{"compound": "(11-20)-oriented rhombohedral AuCoO2 surface", "space_group": "R-3m, No. 166", "system": "10.0 Å film", "method": "r2SCAN+rVV10", "work function [eV]": 5.0}
{"compound": "AgBrCl", "system": "neutral Br_{Cl} in a sheet, 36-atom cell", "method": "PBEsol", "remark": "doubtful", "work function [eV]": 6.1}